[r2SCAN+rVV10//rev-vdW-DF2] AlH(CH3)2Br* → AlH(CH3)Br* + CH3* on Al/Sc-terminated Al3Sc(111) (remark: the same calculation in rev-vdW-DF2 missed its lab check; only an estimate, as no saddle converged; further bonds break past the saddle): activation energy (E_a) relative to the adsorbed reactant state = 0.95 eV
[r2SCAN+rVV10//rev-vdW-DF2] the reaction CHCHO* → C2H2* + O* on Rh(111) (remark: the same calculation in rev-vdW-DF2 missed its lab check; the slab's lower magnetic state isn't used): activation energy (E_a) relative to the adsorbed reactant state = 1.30 eV
[RPBE//rev-vdW-DF2] the reaction Ir(C2H4)(acac)* → Ir(acac)* + C2H4* on Ir(211), acac: acetylacetonate (remark: DFT didn't follow the whole path): activation energy (E_a) relative to the adsorbed reactant state = 0.37 eV
[rev-vdW-DF2] reaction Mo(CO)6* → Mo(CO)5* + CO* on Si-terminated tetragonal MoSi2(112) precovered with 2.4 Cl per nm², 1.65 nm² cell (remark: this method missed its lab check on clean surfaces' barriers): activation energy (E_a) relative to the adsorbed reactant state = 0.66 eV, reverse reaction barrier with respect to separately adsorbed products = 1.35 eV, transition-state energy referenced to the vapour-phase reactant = 0.15 eV
[rev-vdW-DF2] dissociation of adsorbed Mo(NH)I2 into adsorbed Mo(NH)I and I on Mo/N-terminated β-Mo2N(001) (remark: this method missed its lab check; the program warned about an electronic state): activation energy (E_a) relative to the adsorbed reactant state = 0.04 eV
[RPBE//rev-vdW-DF2] CH3C(C)C(C)CH2(ads) → CH2C(C)C(C)CH2(ads) + H(ads) on Ru(0001) at an O precoverage of 3.9 nm⁻², 1.02 nm² cell (remark: the layer rearranges into a higher form than its reference, and a lower one may exist): activation energy (E_a) relative to the adsorbed reactant state = 1.23 eV, reverse reaction barrier with respect to separately adsorbed products = 0.68 eV, ΔE_a,app (covered − clean), with gas-phase reference states = 1.09 eV
[RPBE//rev-vdW-DF2] Ni(111): H2* → 2 H* (remark: it probably has a faster way to split): activation energy (E_a) relative to the adsorbed reactant state = 0.09 eV, transition-state energy referenced to the vapour-phase reactant = 0.09 eV
[RPBE//rev-vdW-DF2] reaction Rh(acac)2* → Rh(acac)* + acac* on Si-terminated MnP-type RhSi(011) (axes b < a < c), acac: acetylacetonate: activation energy (E_a) relative to the adsorbed reactant state = 0.34 eV
[RPBE//rev-vdW-DF2] C2H2* dissociation to CHC* + H* on Si-terminated PtSi(011) (cell axes ordered b < a < c): activation energy (E_a) relative to the adsorbed reactant state = 2.15 eV, transition-state energy referenced to the vapour-phase reactant = 0.28 eV
[optB88-vdW//rev-vdW-DF2] CCO* → CO* + C* on Mo(110) (remark: the same calculation in rev-vdW-DF2 missed its lab check): activation energy (E_a) relative to the adsorbed reactant state = 0.79 eV
[rev-vdW-DF2] the reaction HCN* → CN* + H* on Si-terminated IrSi(011) (axes b < a < c) (remark: this method missed its lab check): activation energy (E_a) relative to the adsorbed reactant state = 1.04 eV, transition-state energy referenced to the vapour-phase reactant = -0.25 eV
[rev-vdW-DF2] dissociation of adsorbed HN(CH3)2 into adsorbed N(CH3)2 and H on the Hf/N-terminated HfN(100) surface (remark: this method missed its lab check; the program warned about an electronic state): activation energy (E_a) relative to the adsorbed reactant state = 0.99 eV, transition-state energy referenced to the vapour-phase reactant = -0.22 eV
[rev-vdW-DF2] reaction Ni(Me-amd)* → Ni(CH3NC(CH3)NCH2)* + H* on Ni-terminated δ-Ni2Si(100) (axes b < a < c), Me-amd: N,N'-dimethylacetamidinate (remark: this method missed its lab check; the barrier may be too low, as DFT didn't follow the whole path): activation energy (E_a) relative to the adsorbed reactant state = 0.82 eV
[optB88-vdW//rev-vdW-DF2] Al(C2H5)2F* → Al(C2H5)F* + C2H5* on Al/Ir-terminated IrAl(110) (remark: the same calculation in rev-vdW-DF2 missed its lab check): activation energy (E_a) relative to the adsorbed reactant state = 0.15 eV, transition-state energy referenced to the vapour-phase reactant = -2.10 eV
[rev-vdW-DF2] dissociation of adsorbed Al(CH3)2F into adsorbed Al(CH3)2 and F on the Al/Ni-terminated NiAl(110) surface (remark: this method missed its lab check; the top lies below the separated reactants or products): activation energy (E_a) relative to the adsorbed reactant state = 0.53 eV, transition-state energy referenced to the vapour-phase reactant = -0.74 eV
[optB88-vdW//rev-vdW-DF2] H transfer from adsorbed SiH3N(C(CH3)(NCH(CH3)2))(CH(CH3)2) to the Co/Si-terminated CoSi(100) surface (forming SiH2N(C(CH3)(NCH(CH3)2))(CH(CH3)2)* and H*) (remark: the same calculation in rev-vdW-DF2 missed its lab check; it probably has a faster way to split): activation energy (E_a) relative to the adsorbed reactant state = 0.50 eV, transition-state energy referenced to the vapour-phase reactant = -2.01 eV